First-principles data

DFT-PBEsol predicts that the band of the torsion of CH3 bonded to C (the lower in wavenumber of 2 such; one mode per cell) at the reacting site after the step SiH3(NiPr2) → SiH3* + NiPr2* on bare Ru(0001) surface (1.0 nm² cell) (remark: such values missed their lab check in r2SCAN+rVV10; the product may have lower forms) has a harmonic frequency of 293 cm⁻¹.